Calculated properties

Cs2Mg5Sn3 (I4/mmm) / r²SCAN / colour CIELAB (L*): 80 / colour CIELAB (a*): -4 / colour CIELAB (b*): 0.00 / colour CIELAB (C*): 4
gold tin telluride (AuSn₃Te₂) (I4/mmm) / r2SCAN+rVV10 / colour CIELAB (L*): 87 / colour CIELAB (a*): -2 / colour CIELAB (b*): -2 / colour CIELAB (C*): 3